Compound; Case; Functional; Remark; Segregation energy from substitutional solution in bulk copper (negative when the solute is bound) [eV]
Co segregated at the Σ9 (221)[1-10] symmetric tilt grain boundary in fcc Cu; substituting for Cu 0.5 Å from the boundary plane, one solute atom per 0.77 nm²; DFT-r2SCAN; this method missed its lab check; 0.09